Calculated properties

- wurtzite AlN with In on 12.5% of the cation sites and Gd on 12.5% of the cation sites, stress-free, one quasi-random Al36In6Gd6N48 cell: HSE06 ε_⊥(0) relative to c at fixed strain 9.30, κ_33 (static, fixed strain) 11.33
- wurtzite AlN with Y on 16.7% of the cation sites, (0001) film at 0% biaxial strain, one quasi-random Al40Y8N48 cell: r2SCAN+rVV10 (remark: not checked against measurements) ε_⊥(0) relative to c at fixed strain 9.15, κ_33 (static, fixed strain) 11.35
- wurtzite Al0.67Sc0.33N with Mg on 2.08% of the cation sites and Ti on 2.08% of the cation sites, stress-free, one quasi-random Al30Sc16TiMgN48 cell: LDA ε_⊥(0) relative to c at fixed strain 9.97, κ_33 (static, fixed strain) 14.43
- wurtzite GaN with B on 16.7% of the cation sites, (0001) film at +1% biaxial strain, one quasi-random Ga40B8N48 cell: PBEsol (remark: not checked against measurements; linear only in small fields) ε_⊥(0) relative to c at fixed strain 10.85, κ_33 (static, fixed strain) 12.25
- wurtzite GaN, (0001) film at -3% biaxial strain: r²SCAN (remark: not checked against measurements) ε_⊥(0) relative to c at fixed strain 8.88, κ_33 (static, fixed strain) 10.28
- wurtzite AlN alloyed with Zn and Sn at 4.17% and 4.17% of the cation sites, respectively, zero stress, one Al44Zn2Sn2N48 special quasirandom structure (SQS): HSE06 ε_⊥(0) relative to c at fixed strain 8.00, κ_33 (static, fixed strain) 9.47
- wurtzite Al0.75Sc0.25N alloyed with Be at 4.17% of the metal sites and O at 4.17% of the non-metal sites, zero stress, one Al34Sc12Be2N46O2 special quasirandom structure (SQS): r²SCAN ε_⊥(0) relative to c at fixed strain 8.98, κ_33 (static, fixed strain) 12.08
- La-doped wurtzite GaN with La on 16.7% of cation sites, (0001) film, -3% biaxial strain, one Ga40La8N48 SQS: PBEsol (remark: not checked against measurements) ε_⊥(0) relative to c at fixed strain 12.99, κ_33 (static, fixed strain) 14.91
- wurtzite AlN alloyed with Zn and Zr at 12.5% and 12.5% of the cation sites, respectively, zero stress, one Al36Zn6Zr6N48 special quasirandom structure (SQS): HSE06 ε_⊥(0) relative to c at fixed strain 9.30, κ_33 (static, fixed strain) 13.87
- wurtzite ZnO with Cd on 25% of the cation sites, stress-free, one quasi-random Zn36Cd12O48 cell: HSE06 (remark: not checked against measurements) ε_⊥(0) relative to c at fixed strain 8.64, κ_33 (static, fixed strain) 9.70
- In-doped wurtzite Al0.75Sc0.25N with In on 12.5% of cation sites, zero stress, one Al30Sc12In6N48 special quasirandom structure (SQS): HSE06 ε_⊥(0) relative to c at fixed strain 9.27, κ_33 (static, fixed strain) 11.99
- wurtzite GaN alloyed with Zn and Zr at 12.5% and 12.5% of the cation sites, respectively, zero stress, one Ga36Zn6Zr6N48 special quasirandom structure (SQS): r2SCAN+rVV10 (remark: not checked against measurements) ε_⊥(0) relative to c at fixed strain 10.85, κ_33 (static, fixed strain) 14.43
- wurtzite GaN with Zn on 6.25% of the cation sites and Mo on 2.08% of the cation sites, stress-free, one quasi-random Ga44Zn3MoN48 cell: PBEsol (remark: not checked against measurements) ε_⊥(0) relative to c at fixed strain 10.95, κ_33 (static, fixed strain) 12.67
- wurtzite AlN alloyed with Li and P at 12.5% and 12.5% of the cation sites, respectively, zero stress, one Al36Li6P6N48 special quasirandom structure (SQS): LDA ε_⊥(0) relative to c at fixed strain 9.83, κ_33 (static, fixed strain) 11.75
- wurtzite Al0.75Sc0.25N doped with Ge (6.25% of cation sites), charge-compensated by cation vacancies (2.08% of cation sites), zero stress, one Al32Sc12Ge3N48 special quasirandom structure (SQS): LDA ε_⊥(0) relative to c at fixed strain 9.69, κ_33 (static, fixed strain) 12.85
- wurtzite GaN alloyed with Zn and Zr at 16.7% and 16.7% of the cation sites, respectively, zero stress, one Ga32Zn8Zr8N48 special quasirandom structure (SQS): LDA (remark: not checked against measurements) ε_⊥(0) relative to c at fixed strain 11.64, κ_33 (static, fixed strain) 15.77